Computed values

Formula & System & Functional & Remark & Stable charge state for E_F from E_V to E_C in Al0.25Ga0.75N [e] \\
\hline
O at the site of a nitrogen dangling bond with two Si neighbours and one Ga neighbour, near a Si3N4–polar Al0.25Ga0.75N interface & within amorphous Si3N4, 1.3 Å from interface 1 (Al0.25Ga0.75N (0001), metal face, against Si3N4) & HSE & one site in one model; shallow levels aren't counted & 0.00 \\
Mg on Ga's site with added H near the interface of Al2O3 on Al0.25Ga0.75N(0001) & distance from interface 1 3.5 Å, within Al0.25Ga0.75N, (0001) Ga-face in contact with Al2O3 & HSE & one site in one model; shallow levels aren't counted; its depth differs with its charge & 0.00 \\